First-principles data

Task: estimate the B2GP-PLYP-D3(BJ)//ωB97X-D3(BJ) result for the gas-phase dissociation SiH2ClI → SiHClI + H (remark: not checked against measurements).
Answer: bond dissociation energy at 0 K 3.68 eV

Q: What does r²SCAN with half a core hole give for an O atom (neighbours Ga at 1.92 Å (which has 5 O), Zn at 1.97 Å (4 O), Zn at 2.06 Å (5 O), In at 2.18 Å (5 O)) in amorphous InGaZnO4 (defect-free, quenched sample 8, 1 eV broadening, energy scale calibrated to ZnO's measured peak) (remark: not checked against measurements; a learned potential made the glass)?
A: The peak cross-section of the O K-edge absorption (1st of 3 peaks) is 1.32 Mb, the peak cross-section of the O K-edge absorption (2nd of 3 peaks) is 0.74 Mb and the peak cross-section of the O K-edge absorption (3rd of 3 peaks) is 0.52 Mb.

Q: What does HSE06 on r²SCAN geometries give for a Ga atom (bonded to 5 O; 3.92 Å from the defect) at interstitial H (charge -1; as H on metal; nearest metals In at 1.9 Å, In at 2.0 Å, In at 2.8 Å, In at 3.1 Å and In at 3.4 Å) in amorphous In-Ga-Zn-O (In:Ga:Zn = 2:2:1) (remark: such values missed their lab check; a learned potential made the glass; usually not the lowest form at this charge)?
A: The quadrupole coupling C_Q of ⁷¹Ga is 15.0 MHz.

Q: What does transition-state theory on optB88-vdW//r²SCAN+rVV10 (no better than guessing on published processes) give for the initial uptake of tricarbonyl(trimethylenemethane)ruthenium after the inhibitor acetic acid (100 Pa; a layer with a one-molecule gap in each cell wherever it stays) on clean (0001) surface of ruthenium in comparison with amorphous Al2O3 bearing 7.2 OH per square nanometer (precursor pressure of 10 Pa) (remark: r2SCAN+rVV10 missed its lab check on sticking probabilities; first steps on ideal surfaces, not a film's selectivity; one patch of a glass that a learned potential made; the slab has a lower form; this approach missed its lab check on selectivity; uptake on Al2O3 is rough; uptake on Ru(0001) is rough)?
A: The log10 of the uptake rate on Ru(0001) over that on Al2O3 (350 °C) is -3.8.

Task: estimate the CCSD(T)//PBE0-D3(BJ) result for the gas-phase reaction CH2CHCHCHCCH → CH2CCHCHCCH + H.
Answer: reaction enthalpy at 298 K 406.9 kJ/mol

Task: estimate the PBE0-D3(BJ) on r²SCAN+rVV10 geometries result for one H2O molecule in carbon-doped oxide (SiCOH) with one CH3 per Si (amorphous Si22C22O33H66 model) (at the migration bottleneck of one glass model, centred 1.71 Å from the nearest atom before gas insertion, tightest contact 1.87 Å from guest H to host O) (remark: not checked against measurements; the glass is a bond-switching model; a lower path may be missing).
Answer: barrier to permeation (highest point of the easiest path through the glass, relative to the free gas) -0.07 eV and barrier to diffusion (highest point of the easiest path through the glass, relative to the lowest site) 0.43 eV

Q: What does rev-vdW-DF2 with HSE06 band edges give for W on Si's site in diamond cubic Si in Fd-3m (with the pure elements as reservoirs) (remark: not checked against measurements)?
A: The formation energy with Fermi level in mid gap is 3.80 eV and the most stable charge with Fermi level in mid gap is 0.00 e.

Q: What does r²SCAN + dilute-defect thermodynamics with r²SCAN vibrations give for a single vacancy in Ir in #225 (remark: this method missed its lab check on diffusion in compounds, but not in pure metals)?
A: The log10 of the equilibrium concentration per lattice site at 400 °C is -11.1.

Q: What does ωB97M-V//PBE0-D3(BJ) give for the gas-phase reaction Ir(MeCp)(cod) → IrH(cod) + cyclo[C(CH2)CHCHCHCH] (cod: 1,5-cyclooctadiene) (remark: this method missed its lab check on main-group barriers; the saddle lies below the separated products)?
A: The activation enthalpy at 298 K (one step) is 330.4 kJ/mol.

Task: estimate the PBEsol on HSE06 geometries result for an O vacancy complexed with a Sr vacancy in antiferrodistortive O3SrTi (charge +1, spin 1/2, on the O site with 4 Sr and 2 Ti at a mean 2.49 Å, about C1 symmetry, nucleus: Ti with 5 O at 1.76 to 1.93 Å, 1.93 Å from the atom with the most spin) (remark: this charge is never the stable one; some of the distortion may be the host's own).
Answer: isotropic ⁴⁷Ti hyperfine coupling a 4.07 MHz, axial ⁴⁷Ti hyperfine coupling b (A∥ = a + 2b) 0.10 MHz, quadrupole coupling eQVzz/h of ⁴⁷Ti 51.5 MHz and net spin on the atom (in its Voronoi cell) -0.029 electrons

Q: What does r2SCAN give for Si-site Mg complexed with Si-site P in beta-N4Si3 (charge 0, C1 symmetry, local vibrational mode: the only one, mainly a stretch of N-P)?
A: The isotope shift of the harmonic wavenumber (¹⁵N in place of ¹⁴N at an N 1.57 Å from the defect's P) is -27.9 cm-1.

Q: What does r²SCAN+rVV10 give for the reaction P=O + H2O → P(OH)-OH of one molecule with one P=O bond in P-doped amorphous SiO2 (PSG) with eight Si atoms for every P atom (simulation cell Si32P4O74) (at one 1.45 Å bond picked for a low transition state and for a low product, with the attacked P bonded to 4 O, and the double bond's O to 1 P, in the product) (remark: the glass is a bond-switching model)?
A: The distance from the attacked P to the double bond's O is 1.57 Å, the distance from the attacked P to the molecule's O is 1.65 Å, the distance from the molecule's O to the transferred H is 3.27 Å and the distance from the double bond's O to the transferred H is 0.98 Å.

Q: What does ωB97X-D3(BJ) give for gaseous SnMe3Br⁻ (doublet, anion of: bromotrimethyltin)?
A: The largest C-Sn-C angle is 102 degrees.

Task: estimate the r2SCAN result for layer-ordered wurtzite AlN with Sc on 16.7% of cation sites, all in every second (0001) cation layer (stress-free conditions, Al40Sc8N48 computational cell, concerted polarization reversal of the whole cell via the layered hexagonal geometry) (remark: not checked against measurements).
Answer: switching barrier 167.5 meV per formula unit and energy of the reversed state relative to the start, with the dopants left in place 0.0 meV per formula unit

Q: What does r²SCAN+rVV10 give for the etch step (*N)2(*NH)GaCl → the surface without it + GaCl(g) (GaCl leaving; once the site has reacted with 1 HCl) on unpassivated GaN(10-10) surface (lateral cell size: 0.99 nm²) (remark: it's only for a move to another site; the saddle covers only part of the step; the saddle may be that of another motion; charges from the smooth valence density)?
A: The Bader charge of the reacting Ga atom at the transition state is 1.57 e.

Task: estimate the HSE06 on r²SCAN+rVV10 geometries result for non-polar orthorhombic HfO2 (space group Pbcn) doped with 6.25 cat.% Ce (lattice-matched to the polar phase's (001) plane under -3% biaxial strain, own minimum-energy orientation, cation disorder from a single Hf30Ce2O64 SQS) (remark: not checked against measurements).
Answer: calculated band gap (counting any defect levels) 4.29 eV

Q: What does optB88-vdW//r²SCAN+rVV10 give for an inhibitor layer of iodoethane (bound by EtI → C2H5* + I*) on bare Cu(111) (1.48 nm² cell) (remark: r2SCAN+rVV10 missed its lab check on layers' densities and losses)?
A: The saturation coverage (until sites run out or further molecules gain over 0.5 eV less than the first) is 2.7 molecules per nm².

Task: estimate the B2GP-PLYP-D3(BJ)//ωB97X-D3(BJ) result for the gas-phase dissociation ZnEt2(SMe2) → ZnEt(SMe2) + C2H5 (remark: not checked against measurements).
Answer: bond dissociation energy at 0 K 2.82 eV

Q: What does r²SCAN+rVV10 give for one Cl2 molecule in H-free a-SiO_xC_y with 9 at.% C (cell composition Si42C10O64) (at the bottleneck of one simulation cell, within a ring of 7 Si and 7 O, centered 2.24 Å from the nearest atom of the unperturbed glass, shortest contact Cl···O 2.63 Å) (remark: the glass is a bond-switching model; for the intact gas, which may also react with the glass)?
A: The length of the hop over the barrier is 7.1 Å, the largest net move of an atom of the glass in the hop over the barrier is 0.3 Å, the barrier of that single hop from its shallower side (at coarser settings) is 1.05 eV and the barrier of that single hop from its deeper side (at coarser settings) is 2.45 eV.

Q: What does ωB97M-V//r²SCAN+rVV10 give for the reaction O-[C4H12NSi]* + MoCp2H2 → O-MoH(C5H5)2* + [C4H12NSi]H (MoCp2H2 = bis(cyclopentadienyl)dihydridomolybdenum) at a full inhibitor layer of bis(dimethylamino)dimethylsilane (bound by SiMe2(NMe2)2 + H* → SiC4H12N* + C2H7N; 2.1 per nm²) on a-SiO2 with a surface OH coverage of 4.1 per nm² (1.45 nm² periodic slab model) (remark: not checked against measurements; one patch of a glass that a learned potential made; the slab has a lower form)?
A: The reaction energy (from the separated reactants to the adsorbed products) is 0.74 eV and the reaction energy (from the separated reactants to the separated products) is 1.29 eV.

Q: What does r²SCAN+rVV10 on r²SCAN geometries give for the recoil ejection of OH from the surface of Si0.5Ge0.5(100), with OH on each dimer's Si and H on its Ge, on alternate sides of the row (kick along the outward normal to the group OH as a whole, which has 1 O-Si bond to the surface and whose O lies 0.57 Å below the highest atom, 1.22 nm² cell at 0 K) (remark: not checked against measurements)?
A: The frozen-atom removal energy (to take neutral OH far away with every atom frozen) is 4.78 eV.

Task: estimate the HSE06 on r²SCAN geometries result for an O atom (bonded to 2 In and 2 Zn; 2.92 Å from the defect) at interstitial H (charge -1; as a hydroxyl; nearest metals Zn at 2.4 Å, Zn at 2.4 Å, Zn at 2.5 Å, Ga at 2.8 Å and In at 3.0 Å) in amorphous In-Ga-Zn-O (In:Ga:Zn = 1:1:2) (remark: such values missed their lab check; a learned potential made the glass; it may ionize in a larger cell; metals trap two of the electrons, and in HSE06 such forms are almost never as stable as charge +1).
Answer: quadrupole coupling C_Q of ¹⁷O 2.98 MHz

Task: estimate the RPBE on r²SCAN geometries result for an Al atom inserted into amorphous Ta36Si14N50 (initially placed in the largest voids and relaxed, averaged over sites) (remark: the same calculation in r2SCAN missed its lab check; a learned potential made the glass; the glass settled further at some sites; single hops understate the barrier to diffusion).
Answer: barrier of the easiest single hop 1.34 eV and solution energy at the easiest hop's saddle (against bulk Al) 1.05 eV

Task: estimate the HSE06 ΔSCF on r²SCAN+rVV10 geometries result for a surface F atom (bonded to Hf, and to Hf of the adsorbate; 0.1 Å below the adsorbate-free surface's top heavy atom) beside intact adsorbed HfCl4 on fluorinated monoclinic HfO2(-111), with 18.3 F per nm² (coverage 0.76 per nm²) (remark: its lab check passed, but had no case like this; the surface is metastable, as it has a lower form; partly dissociated, with a bond stretched by over 18%; a bond of the surface opens).
Answer: core-level F 1s binding energy (from the vacuum level of the adsorbate-free surface, calibrated to one measured line) 691.97 eV